With r²SCAN, we obtain for tetragonal CuNiDySi$_2$ in P4/nmm an E$_f$ of -0.69 eV per atom.

Calculations on trigonal Hf$_2$O in P$\bar{3}$m1 with GGA-PBEsol yield a volume of 15.0 Å³/atom.